Simulation summary

At the vdW-DF level, a neutral S vacancy (site 4 of 8) in TaW2MoS8 (Cm) (24-atom cell, from the pure elements) (remark: doubtful: it includes the strain energy of another functional's geometry) shows an E_form of 2.69 eV.